Simulation summary

## In8Ag6Cu3Eu2 (R-3m, no. 166)
r2SCAN+U results
energy of the trivalent state above the divalent one: 1.1 eV per ion
shrinkage in volume from the divalent to the trivalent state: 2.8 %